DFT results

Si0.5Ge0.5(100)-(2×1) slab whose dimer atoms each carry one H, surface Si atom (bonded to 2 Si and Ge, and to Sn of the adsorbate; 0.1 Å below the adsorbate-free surface's top heavy atom) beside the adsorbed product of the step Si-H* + Sn(NMe2)4 → Si-Sn(NMe2)3* + HNMe2, at a coverage of 0.82/nm²
functional: r²SCAN+rVV10
remark: one random arrangement of the alloy; the product may have lower forms
Si–Si bond length: 2.36 angstrom
bonded Si–Ge distance: 2.47 angstrom
r(Si_surf–Sn_ads): 2.59 angstrom